Compound	Symmetry	System	Functional	Remark	Result
4H-SiC	P6_3mc	substitutional Ga on the Si site adjacent to substitutional Ga on the Si site, in its lowest form at each charge	DD-r2SCAN	the pair may not be bound; not checked against measurements	relaxation volume (charge -2, Fermi level at the valence band top) 9.3 Å³; relaxation volume (charge -2, Fermi level at the conduction band bottom) 8.4 Å³; slope of the formation energy with tensile biaxial strain in the (001) plane (charge -2, Fermi level at the valence band top) -182 meV/%; slope of the formation energy with tensile strain under uniaxial stress along [100] (charge -2, Fermi level at the valence band top, minimum over orientations) -75 meV/%; slope of the formation energy with tensile strain under uniaxial stress along [100] (charge -2, Fermi level at the valence band top, maximum over orientations) -68 meV/%
zircon-type HfSiO4	-	interstitial K, in the lowest form on its migration path	DFT (PBEsol)	not checked against measurements	relaxation volume (charge +1, Fermi level at the valence band top) 14.4 Å³; relaxation volume (charge +1, Fermi level at the conduction band bottom) 18.0 Å³